DFT results

formula & space group & system & functional & remark & dissolution energy of Cu from bulk Cu (Ti-rich) [eV] & dissolution energy of Cu from bulk Cu (Al-rich) [eV] \\
\hline
TiAl3 & I4/mmm & Cu on Ti's site, rich limits set by the pure elements or spontaneous vacancies, ignoring other compounds & RPBE on r²SCAN geometries & not checked against measurements & 1.86 & 0.31 \\